Formula; Case; Method; Remark; Minimum bond distance r_min(Co–Co) [Å]; Maximum Co–Co bond length [Å]; Co(surface)-C(adsorbate) bond distance [Å]; Co–Co(adsorbate) bond length [Å]
bare Co(0001) surface; "surface Co atom (bonded to 9 Co, and to C and Co of the adsorbate; level with the adsorbate-free surface's top heavy atom; one of 3 alike) beside the adsorbed product of the step CCTBA → CO* + C11H10Co2O5* (CCTBA dissociates at its Co-C bond), coverage 1.19 per nm²"; r2SCAN+rVV10; the product may have lower forms; 2.37; 2.61; 1.98; 2.40